Simulation summary

DFT-PBEsol predicts that AuAg2Sn4 (C2/m) has a volume of 22.8 Å³/atom.

DFT-PBEsol predicts that CrNi₅C₂N₂ (Cm) (at 6 GPa) has a volume of 8.3 Å³/atom.